First-principles data

With RPBE ΔSCF on r2SCAN+rVV10 geometries, we obtain for an F atom (in CHF2; bonded to C; accepting an H bond from O; one of 2 alike) of reacted CF2 (turned into CHF2 (with H from the slab, on O)) on (111) face of TiN with a full O adlayer, one-third H-capped, occupying the positions of the missing next N layer (surface coverage 1.08 nm⁻²) (remark: not checked against measurements; an idealized termination; other products may be lower; the hole is probably overscreened in this small cell) a F 1s binding energy shift relative to F bonded to C in gas-phase CF₂ (work function of the adsorbate-free surface added) of -4.16 eV.

Calculations on an F atom (in C4F5; bonded to C, and to Si of the surface) of reacted octafluorocyclobutane (split into C4F5 (on N and Si) and 3 × F (on Si)) on bare (0001) β-Si₃N₄ (surface coverage 0.67 nm⁻²) with PBEsol ΔSCF on r2SCAN+rVV10 geometries (remark: not checked against measurements; the surface is metastable, as it has a lower form; other products may be lower) yield a F 1s binding energy minus that of F bonded to C in gaseous C₄F₈ of -1.21 eV.